When aqueous-phase Si–O bond scission in the SiO2 cluster model SiF3-OSiH3 by HF in the presence of HCl (reactants plus 3 explicit H2O, preformed etchant complex conc. 1 M, associative mechanism, alt. to lowest path found) is calculated with LC-ωPBE-D3(BJ)/SMD//B3LYP-D4 (remark: this method missed its lab check), the Gibbs energy of activation at 25 °C taken as the largest increase from the reactants or any preceding minimum is 56.6 kJ/mol.

When a Ga atom (neighbours O at 1.79, 1.93, 1.99, 2.00 and 2.02 Å; nearest metal Ga at 2.92 Å) in amorphous In-Ga-Zn oxide (In:Ga:Zn = 4:2:3) (defect-free, quenched sample 4) is calculated with r²SCAN (remark: not checked against measurements; a learned potential made the glass), the initial-state Ga 1s core-level binding energy shift relative to the Ga average in the defect-free film is -0.35 eV.

When an unsupported (101) nanosheet comprising 8 cationic layers of t-HfO2 (P42/nmc) (indices defined for lattice constants 3.6, 3.6, 5.2 Å, nothing adsorbed) is calculated with r²SCAN+rVV10 (remark: not checked against measurements), the bond length averaged over cation layer 1 as counted from each of the two surfaces is 2.154 Å, the bond length averaged over cation layer 2 as counted from each of the two surfaces is 2.149 Å, the bond length averaged over cation layer 3 as counted from each of the two surfaces is 2.147 Å and the bond length averaged over cation layer 4 as counted from each of the two surfaces is 2.144 Å.

When MoO(g) + e⁻ → Mo(g) + O⁻(g) is calculated with CCSD(T)//ωB97X-D3(BJ) (remark: not checked against measurements; some of this molecule's thresholds have a large triples correction), the thermodynamic energy threshold E_thr at 0 K is 3.94 eV.

When a Zn atom (bonded to 5 O at 1.96 to 2.35 Å) in amorphous In-Ga-Zn oxide (In:Ga:Zn = 1:3:6) (defect-free, quenched sample 2) is calculated with r²SCAN with semicore states (remark: such values missed their lab check; a learned potential made the glass; the sign means little, as η is near 1), the zinc-67 quadrupolar coupling C_Q is 18.2 MHz.

We ran r²SCAN on F_i in diamond cubic Si (charge +1, C2 symmetry, atom: the defect's F, with 2 Si as neighbours) and found that its highest single-atom vibrational wavenumber with all other atoms frozen is 552 cm⁻¹, its Einstein wavenumber along the intermediate principal axis (all other atoms fixed) is 117 cm⁻¹ and its Einstein wavenumber along the softest principal axis (all other atoms fixed) is 106 cm⁻¹.

When the reaction [C6H5N]H* + AlMe3 → [C6H5N]AlMe2* + CH4 (AlMe3 = trimethylaluminium) at a full inhibitor layer of aniline (bound by aniline + OH* → C6H6N* + H2O; 4.5 per nm²), less one molecule per cell, on amorphous Al2O3 surface with an OH density of 7.2 nm⁻² (1.11 nm² surface unit cell, gas-phase pressure of 10 Pa) is calculated with transition-state theory on optB88-vdW//r²SCAN+rVV10 (remark: not checked against measurements; one patch of a glass that a learned potential made; the slab has a lower form; with estimated vibrations), the log₁₀ of the net reaction rate per surface site (s⁻¹) at 150 °C, side reactions ignored is -1.7, the log₁₀ of the net reaction rate per surface site (s⁻¹) at 250 °C, side reactions ignored is -1.6 and the log₁₀ of the net reaction rate per surface site (s⁻¹) at 350 °C, side reactions ignored is -1.7.

We ran optB88-vdW//r²SCAN+rVV10 on the reaction N-H* + MoO2Cl2 → N-MoO2Cl* + HCl at a full inhibitor layer of CF3C2H4SH (bound by CF3C2H4SH + NH2* → C3H4SF3* + NH3; 3.4 per nm²) on amorphous Si3N4 with 4.3 NH2 and 4.3 NH per nm² (1.16 nm² cell) (remark: not checked against measurements; its edge-sharing tetrahedra may be unusually reactive; one patch of a glass that a learned potential made; the slab has a lower form) and found that its ΔE, separated reactants → adsorbed products is 0.64 eV.